Simulation summary

When a parallel bilayer of SnSe2 on HfSe2 in AbC CaB stacking (sites lettered from the bottom, anions in capitals, strained to a common lattice) is calculated with r2SCAN+rVV10 (remark: not checked against measurements), the interlayer sliding energy measured from the AbC AbC registry is 79.40 meV per unit cell, the vertical distance between the nearest atomic planes of adjacent layers is 3.784 angstrom and the out-of-plane potential difference (top minus bottom, in vacuum) is 71.6 mV. When the gas-phase reaction [AlHMe2]2 → 2 AlHMe2 is calculated with PBE0-D3(BJ) (remark: not checked against measurements), the reaction enthalpy for dissociation at 298 K is 153.6 kJ/mol and the entropy of reaction, ΔS_rxn (T = 298 K, P = 1 bar) is 188 J/(mol K). We ran ωB97X-D3(BJ) on the gas-phase abstraction NiCl2 + SiH3 → NiCl + SiH3Cl and found that its 298 K reaction entropy at 1 bar is -8.1 J/(mol K) and its ZPE correction to ΔH_rxn is 9.5 kJ/mol. We ran ωB97M-V/SMD//B3LYP-D4 on acid hydrolysis of the Si–O bond in the SiO2 cluster model Si(OH)2F-OSiH3 by aqueous H3O⁺ (4 additional explicit water molecules, 1 M etchant, associative mechanism) (remark: this method missed its lab check; the change with temperature is unreliable; probably too high, as the hydronium must stay beside the bond) and found that its maximum Gibbs energy rise from the reactants or any minimum to a later transition state at 80 °C is 84.0 kJ/mol, its log10 of the pseudo-first-order Eyring rate constant per bond in s⁻¹ at 80 °C and 1 mol/L etchant is 0.4, its maximum Gibbs energy rise from the reactants or any minimum to a later transition state at 160 °C is 102.4 kJ/mol and its log10 of the pseudo-first-order Eyring rate constant per bond in s⁻¹ at 160 °C and 1 mol/L etchant is 0.6.